compound & system & theory & remark & Arrhenius activation energy for desorption of the gaseous product at 250 °C [eV] & decadic logarithm of the rate constant for release of the gaseous product from the surface in s⁻¹ at 250 °C \\
\hline
chlorinated (-111) surface of monoclinic HfO2 with terminal and bridging Cl coverages of 2.3 and 6.9 nm⁻², respectively & reaction Cl* + HfCp(NMe2)3 → NMe2* + Hf(C5H5)Cl(NMe2)2 (HfCp(NMe2)3 = (cyclopentadienyl)tris(dimethylamido)hafnium), 1.31 nm² supercell, gas pressure 10 Pa & transition-state theory on optB88-vdW//r2SCAN+rVV10 & not checked against measurements; includes the strain of a crowded layer & 0.80 & 10.3 \\